Simulation summary

We ran LAK on r2SCAN geometries on an O atom (bonded to 3 Ga; 3.22 Å from the defect) at an O vacancy with one H 3.5 Å away (charge -1; as H on metal; the missing O was bonded to 2 Ga and 1 Zn; the metals nearest to the vacant site are Ga at 1.3 Å, Ga at 1.8 Å, Zn at 2.1 Å, Ga at 3.2 Å and Ga at 3.5 Å) in a-Ga-Zn-O (cation ratio Ga:Zn = 2:1) (remark: such values missed their lab check; a learned potential made the glass; metals trap two of the electrons) and found that its ¹⁷O QCC (C_Q) is 4.85 MHz.

We ran DFT-r2SCAN on an O atom (bonded to 3 In and 1 Ga; 2.56 Å from the defect) at an O vacancy holding one H (charge -1; as H on metal; the missing O was bonded to 1 In and 2 Ga; nearest metals Ga at 1.7 Å, Ga at 1.9 Å, In at 1.9 Å, In at 3.2 Å and In at 3.3 Å) in a-In-Ga-O (cation ratio In:Ga = 2:1) (remark: such values missed their lab check; a learned potential made the glass; it may ionize in a larger cell; metals trap two of the electrons, and in HSE06 such forms are almost never as stable as charge +1) and found that its ¹⁷O QCC (C_Q) is 1.86 MHz and its η (EFG) is 0.72.

When an O atom (bonded to 4 In; 3.24 Å from the defect) at interstitial H (charge -1; as H on metal; nearest metals In at 1.8 Å, In at 2.0 Å, Ga at 2.9 Å, In at 3.1 Å and In at 3.3 Å) in a-In-Ga-O (cation ratio In:Ga = 3:1) is calculated with DFT-r2SCAN (remark: such values missed their lab check; a learned potential made the glass; usually not the lowest form at this charge), the ¹⁷O QCC (C_Q) is -0.91 MHz and the η (EFG) is 0.76.

When an O atom (bonded to 4 Zn; 2.64 Å from the defect) at an O vacancy (charge +2; the missing O was bonded to 4 Zn; nearest metals Zn at 1.9 Å, Zn at 2.2 Å, Zn at 2.4 Å, Zn at 2.7 Å and Zn at 2.9 Å) in amorphous phase of In-Ga-Zn-O with 1:1:2 cation stoichiometry is calculated with HSE06 on r2SCAN geometries (remark: such values missed their lab check; a learned potential made the glass), the ¹⁷O QCC (C_Q) is -1.73 MHz.